* WAlB MAB phase: r²SCAN volume 11.5 Å³/atom
* Mg5Ga3 [Cmmm, no. 65]: r²SCAN volume 19.4 Å³/atom
* Cs2LiGdI6 [Fm-3m, no. 225]: r2SCAN+rVV10 volume 42.1 Å³/atom
* Ti3VPd12 [P4/mmm, no. 123]: r²SCAN volume 14.8 Å³/atom